Calculated properties

With r2SCAN on HSE06 geometries, we obtain for Na on Ga's site in wurtzite GaN (P63mc) (charge -1, spin 1/2, about Cs symmetry, nucleus: Ga with 4 N at 1.94 to 1.95 Å, 3.43 Å from the atom with the most spin) a nuclear quadrupole coupling constant (NQCC) of gallium-69 of 1.98 MHz and a net unpaired spin inside the atomic Voronoi polyhedron of -0.002 electrons.